Calculated properties

compound; space group; system; functional; remark; surface energy [J/m2]
yttrium thorium nitride (Y3Th6N8); No. 162; (2-1-12) surface; DFT (r2SCAN); -; 1.08
Ca2AuIn8; P4/mmm; (001) surface; DFT (r2SCAN); -; 0.59
B2Fe5Si(110) slab; No. 140; -; DFT (r2SCAN); -; 2.43
nickel(II) telluride(0001) slab; No. 166; spin-paired calculation; DFT (r2SCAN); -; 0.14
Lu-Zr-Cd-Tl compound LuZrCdTl5; No. 123; (100) surface; DFT (r2SCAN); -; 0.68
Na2InAlGe4; Cc; (112) surface; r2SCAN+rVV10; may be polar; 0.78
hafnium telluride (Hf2Te3); No. 148; (2-1-13) surface; r2SCAN+rVV10; -; 0.78
ClF8P(210) slab; No. 54; -; r2SCAN+rVV10; -; 0.20
KNaSb2Se4(10-2) slab; No. 1; -; r2SCAN+rVV10; -; 0.25
KSbTe2(110) slab; No. 227; -; DFT (r2SCAN); perhaps lowered by a distortion; 0.20
CaN3O3ScTa2(0001) slab; No. 146; -; DFT (r2SCAN); -; 1.65
lanthanum indium gallium oxide (La3In2Ga3O12); No. 230; (211) surface; DFT (r2SCAN); may be polar; 1.51